First-principles data

r2SCAN run on CaMg6Zn6 (P6/mmm) finished: elastic constant (C11) = 105 GPa, elastic constant (C12) = 37.9 GPa, elastic constant (C13) = 23.5 GPa, elastic constant (C33) = 115 GPa, elastic constant (C44) = 32.5 GPa
r2SCAN run on BaNb5O8 (P4/m) finished: elastic constant (C16) = -2.7 GPa
r2SCAN run on bismuth orthotantalate (Pnna) finished: elastic constant (C11) = 207 GPa, elastic constant (C12) = 45.5 GPa, elastic constant (C13) = 77.8 GPa, elastic constant (C22) = 191 GPa, elastic constant (C23) = 67.6 GPa, elastic constant (C33) = 164 GPa
r2SCAN run on gallium orthovanadate (C2/m) finished: elastic constant (C11) = 277 GPa, elastic constant (C12) = 173 GPa, elastic constant (C13) = 102 GPa, elastic constant (C22) = 321 GPa, elastic constant (C23) = 104 GPa, elastic constant (C33) = 180 GPa
r2SCAN+rVV10 run on La6PSe2S3 (C2/m) finished: elastic constant (C44) = 84.5 GPa, elastic constant (C55) = 35.1 GPa, elastic constant (C66) = 29.1 GPa, elastic constant (C15) = 24.8 GPa, elastic constant (C25) = -13.5 GPa, elastic constant (C35) = -11.6 GPa
r2SCAN+rVV10 run on ZrTeS (R3m) finished: elastic constant (C11) = 96.7 GPa, elastic constant (C12) = 23.2 GPa, elastic constant (C13) = 11.3 GPa, elastic constant (C33) = 30.8 GPa, elastic constant (C44) = 5.4 GPa, elastic constant (C14) = -1.0 GPa
r2SCAN+rVV10 run on NbN2F5 (Imm2) finished: elastic constant (C44) = 9.9 GPa, elastic constant (C55) = 7.6 GPa, elastic constant (C66) = 0.4 GPa
r2SCAN run on Sc2PtP (Amm2) finished: elastic constant (C44) = 49.5 GPa, elastic constant (C55) = 79.0 GPa, elastic constant (C66) = 87.6 GPa
r2SCAN run on Pr2Rh3Si (R-3m) finished: elastic constant (C11) = 231 GPa, elastic constant (C12) = 76.2 GPa, elastic constant (C13) = 100 GPa, elastic constant (C33) = 269 GPa, elastic constant (C44) = 20.8 GPa, elastic constant (C14) = -2.7 GPa
r2SCAN run on LaY2ScIn4 (R-3m) finished: elastic constant (C11) = 108 GPa, elastic constant (C12) = 45.0 GPa, elastic constant (C13) = 29.0 GPa, elastic constant (C33) = 114 GPa, elastic constant (C44) = 18.6 GPa, elastic constant (C14) = -18.3 GPa
r2SCAN run on PrCr2B6 (Immm) finished: elastic constant (C44) = 212 GPa, elastic constant (C55) = 203 GPa, elastic constant (C66) = 204 GPa
r2SCAN+rVV10 run on C14H16AuS6 (P-1) finished: elastic constant (C24) = 0.1 GPa, elastic constant (C25) = -1.1 GPa, elastic constant (C26) = -1.5 GPa, elastic constant (C34) = 0.0 GPa, elastic constant (C35) = -4.4 GPa, elastic constant (C36) = 1.8 GPa
r2SCAN run on ScTiCu4 (P4/mmm) finished: elastic constant (C11) = 161 GPa, elastic constant (C12) = 134 GPa, elastic constant (C13) = 95.1 GPa, elastic constant (C33) = 213 GPa, elastic constant (C44) = 68.0 GPa, elastic constant (C66) = 119 GPa
r2SCAN run on Ba2Pd2Sn (Fdd2) finished: elastic constant (C11) = 45.5 GPa, elastic constant (C12) = 39.9 GPa, elastic constant (C13) = 30.5 GPa, elastic constant (C22) = 76.5 GPa, elastic constant (C23) = 35.7 GPa, elastic constant (C33) = 70.6 GPa
r2SCAN+rVV10 run on MgZnSn2As4 (I-4) finished: elastic constant (C11) = 83.4 GPa, elastic constant (C12) = 47.0 GPa, elastic constant (C13) = 47.1 GPa, elastic constant (C33) = 86.5 GPa, elastic constant (C44) = 39.3 GPa, elastic constant (C66) = 38.7 GPa
r2SCAN+rVV10 run on Y4IrTeSe2 (P2/m) finished: elastic constant (C46) = 18.8 GPa
r2SCAN run on Ca2Ir2Si2C (C2/m) finished: elastic constant (C11) = 180 GPa, elastic constant (C12) = 76.8 GPa, elastic constant (C13) = 64.0 GPa, elastic constant (C22) = 205 GPa, elastic constant (C23) = 66.1 GPa, elastic constant (C33) = 208 GPa
r2SCAN+rVV10 run on C4H8N10O2 (P-1) finished: elastic constant (C11) = 34.9 GPa, elastic constant (C12) = 19.6 GPa, elastic constant (C13) = 34.9 GPa, elastic constant (C22) = 64.5 GPa, elastic constant (C23) = 27.4 GPa, elastic constant (C33) = 72.5 GPa
r2SCAN+U run on Ca3CoNb2O9 (P2_1/c) finished: elastic constant (C46) = -3.9 GPa
r2SCAN+rVV10 run on C3H9Br3P2 (P2_1/c) finished: elastic constant (C11) = 26.1 GPa, elastic constant (C12) = 5.2 GPa, elastic constant (C13) = 5.0 GPa, elastic constant (C22) = 25.3 GPa, elastic constant (C23) = 4.7 GPa, elastic constant (C33) = 24.4 GPa
r2SCAN run on SrNi4C2 (Cmmm) finished: elastic constant (C11) = 258 GPa, elastic constant (C12) = 87.6 GPa, elastic constant (C13) = 4.9 GPa, elastic constant (C22) = 193 GPa, elastic constant (C23) = 91.3 GPa, elastic constant (C33) = 233 GPa
r2SCAN+rVV10 run on C11H23FeN2SSi2 (P-1) finished: elastic constant (C24) = -2.3 GPa, elastic constant (C25) = 0.0 GPa, elastic constant (C26) = 2.2 GPa, elastic constant (C34) = -0.2 GPa, elastic constant (C35) = 5.4 GPa, elastic constant (C36) = 0.1 GPa
r2SCAN run on CuMg2O3 (C2/m) finished: elastic constant (C11) = 348 GPa, elastic constant (C12) = 122 GPa, elastic constant (C13) = 82.6 GPa, elastic constant (C22) = 332 GPa, elastic constant (C23) = 104 GPa, elastic constant (C33) = 223 GPa
r2SCAN run on alpha-LiUO2(AsO4) (P-1) finished: elastic constant (C44) = 25.6 GPa, elastic constant (C55) = 43.9 GPa, elastic constant (C66) = 19.4 GPa, elastic constant (C14) = -6.6 GPa, elastic constant (C15) = 4.9 GPa, elastic constant (C16) = 3.7 GPa